| compound | space group | system | method | unit-cell parameter c [angstrom] | density [g/cm³] | average nearest-neighbor distance ⟨dNN⟩ [angstrom] | shortest Sb–neighbor distance in the first coordination shell [angstrom] | longest Sb bond length in the first coordination shell [angstrom] | perpendicular strain ε⊥ along the (10-10) normal [%] |
|---|---|---|---|---|---|---|---|---|---|
| AsO6SbSc2 | R3m, No. 160 | +0.8% biaxial strain in the (10-10) plane | HSE | 15.30 | 4.279 | 1.923 | 1.988 | 1.988 | -0.634 |